compound, space group, case, theory, remark, ΔΦ relative to the clean surface [eV]
cubic Cu (copper), Fm-3m, "foreign Pd atom on the (111) crystal face, unreconstructed, with the A step (close-packed, with a square microfacet), on the vicinal (557) surface with terraces 12.4 Å wide, one Pd per 7.6 Å of step, with Pd in place of a top-layer Cu atom at the step's foot", GGA-PBEsol, converged only to about 0.04 eV, 0.08